{"compound": "wurtzite Zn0.67Mg0.33O(0001) film sandwiched between N-terminated HfN(111) electrodes under short-circuit conditions", "system": "8 cation layers, cation-ordered alloy with the minority species in zigzag chains, rocksalt-structured HfN strained into lattice match with the film, sharp-interface monodomain model, layers indexed from the interface at the tail of P", "method": "r²SCAN+rVV10", "remark": "not checked against measurements; an electrode reconstructed", "PDOS of cation plane 1 at the Fermi level [per eV per cation]": 0.00018, "PDOS of cation plane 2 at the Fermi level [per eV per cation]": 1.3e-05, "PDOS of cation plane 3 at the Fermi level [per eV per cation]": 2.7e-06, "PDOS of cation plane 4 at the Fermi level [per eV per cation]": 1.9e-06, "PDOS of cation plane 5 at the Fermi level [per eV per cation]": 7.5e-06, "PDOS of cation plane 6 at the Fermi level [per eV per cation]": 3.9e-05}
{"compound": "a shorted capacitor of polar (Pca21) Hf0.5Zr0.5O2 (111) between Ru(0001) electrodes", "system": "6 cation planes thick, ordered alloy, hcp Ru strained to fit the film, abrupt single-domain model, polarization counted from cubic fluorite, with Al in place of the metal of the electrode's first plane at its top interface, polarized away from the top interface, planes counted from the interface that the polarization points away from", "method": "r²SCAN+rVV10", "remark": "not checked against measurements", "PDOS of cation plane 1 at the Fermi level [per eV per cation]": 0.048, "PDOS of cation plane 2 at the Fermi level [per eV per cation]": 0.0025, "PDOS of cation plane 3 at the Fermi level [per eV per cation]": 0.00017, "PDOS of cation plane 4 at the Fermi level [per eV per cation]": 0.00037, "PDOS of cation plane 5 at the Fermi level [per eV per cation]": 0.0065, "PDOS of cation plane 6 at the Fermi level [per eV per cation]": 0.13}